DFT results

amorphous ternary oxide containing indium and zinc in a mole ratio of 5 to 1, Zn atom (bonded to 5 O at 1.93 to 2.41 Å), defect-free, melt-quenched sample 1 by HSE06 on r2SCAN geometries (remark: such values missed their lab check; a learned potential made the glass) -> C_Q(⁶⁷Zn) 30.9 MHz
BCl3 adsorbed on diamond(100)-(2×1) with one H on each dimer atom, non-dissociative adsorption, θ = 0.99 nm⁻² by r2SCAN+rVV10 (remark: not checked against measurements) -> adsorption energy (negative if bound) -0.33 eV
the gas-phase reaction Ru(cymene)(chd) → Ru(cyclo[C(CH3)CHCHC(CHCH3)CHCH])(chd) + CH3, chd: 1,3-cyclohexadiene, cymene: p-cymene by a collision-limit estimate on ωB97M(2)//PBE0-D3(BJ) with Lindemann falloff (remark: not checked against measurements) -> decadic logarithm of the maximum rate coefficient in s⁻¹ at 300 °C in 100 Pa of N2 -11.2
GaAs(110), with one OH on each top Ga and one H on each top As, etch step *Ga + *AsH2 + HF(g) → *Ga-F + AsH3(g) (HF turning AsH2 into AsH3; once the site has reacted with 1 HF), 1.35 nm² slab cell by r2SCAN+rVV10 (remark: the saddle covers only a later part of the step; the surface is metastable, as it has a lower form) -> Ga-F separation at the saddle point (bond formed in the reaction) 2.06 Å, As-H separation at the saddle point (bond formed in the reaction) 1.69 Å, r(F-H) at the TS, bond broken 1.22 Å, As–Ga distance at the saddle point, shorter of two bonds broken by the reaction 2.43 Å, As–Ga distance at the saddle point, longer of two bonds broken by the reaction 3.60 Å, ν_imag of the transition state (lower bound) 334 cm^-1
a-InGaZnO (In:Ga:Zn = 4:2:3), Zn atom (bonded to 5 O; 3.81 Å from the defect) at interstitial H (charge -1; as a hydroxyl; nearest metals In at 2.3 Å, In at 2.5 Å, Zn at 2.5 Å, In at 2.6 Å and In at 2.8 Å) by LAK on r2SCAN geometries (remark: such values missed their lab check; a learned potential made the glass; metals trap two of the electrons, and in HSE06 such forms are almost never as stable as charge +1) -> C_Q(⁶⁷Zn) -16.0 MHz
an isolated pair of neutral Cu and Hf atoms, lowest electronic state found, head-on collision, by centre-of-mass energy by scalar-relativistic ωB97M-V (remark: not checked against measurements) -> distance of closest approach at 300 eV 0.854 Å, distance of closest approach at 1000 eV 0.646 Å, distance of closest approach at 3000 eV 0.4717 Å
a-InGaZnO (In:Ga:Zn = 1:3:2), O atom (bonded to 1 In, 1 Ga and 2 Zn at 1.91 to 2.20 Å), defect-free, melt-quenched sample 7 by r²SCAN (remark: such values missed their lab check; a learned potential made the glass) -> ¹⁷O quadrupolar coupling constant C_Q -3.08 MHz, η (EFG) 0.80
Ir (Fm-3m), A step (close-packed, with a square microfacet) on the (111) surface, unreconstructed, one layer high, from the vicinal (112) surface with terraces 6.3 Å wide by GGA-PBEsol (remark: the same calculation in r2SCAN+rVV10 missed its lab check) -> step formation energy E_step per unit cell along the step 738 meV, ledge energy per unit length 272.1 meV/Å
uncovered (0001) face of ruthenium, surface Ru atom (bonded to 9 Ru, and to C of the adsorbate; 0.1 Å above the adsorbate-free surface's top heavy atom; one of 3 alike) beside intact adsorbed CF, θ = 0.99 nm⁻² by r2SCAN ΔSCF on r2SCAN+rVV10 geometries (remark: its lab check passed, but had no case like this) -> Fermi-referenced Ru 3d5/2 XPS binding energy calibrated to a single measured peak 279.73 eV, binding energy offset of the ruthenium 3d5/2 photoemission peak from the substrate's own peak -0.26 eV, ΔBE_initial(Ru 3d5/2) vs. substrate peak -0.24 eV, final-state contribution to the Ru 3d5/2 core-level shift relative to the substrate peak -0.02 eV
amorphous SiO2 with 4.1 OH per nm², surface O atom (bonded to 2 Si, and to Hf of the adsorbate; 0.7 Å below the adsorbate-free surface's top heavy atom) beside intact adsorbed Hf(NEtMe)4, coverage 0.69 per nm² by r2SCAN on r2SCAN+rVV10 geometries (remark: one small patch, and a learned potential made the glass; the surface is metastable, as it has a lower form; at best metastable, as a reacted form is lower) -> Bader charge on O in the ground state -1.59 e, Bader charge of O with the core hole (hole charge included) -0.93 e
hydrogen-terminated silicon (110) surface with one H atom on each topmost Si, SiH4 adsorbed, in-plane cell area 1.25 nm² by rev-vdW-DF2//r2SCAN+rVV10 (remark: not checked against measurements) -> molecular E_ads, negative for exothermic adsorption -0.16 eV
gaseous SiH3(OAc), name: (acetato)silane by ωB97M-V without VV10//ωB97X-D3(BJ) -> molecular dipole moment 1.83 D